{"compound": "Ba₂CuPt", "space_group": "R3m", "method": "HISS", "remark": "doubtful", "average electron speed at the Fermi level [10⁵ m/s]": 4.292}
{"compound": "Al₅As₈Ga₃", "space_group": "Cm", "method": "DFT (r2SCAN)", "length of lattice vector a [Å]": 13.90, "unit-cell parameter b [Å]": 8.024, "c-axis lattice parameter [Å]": 6.949}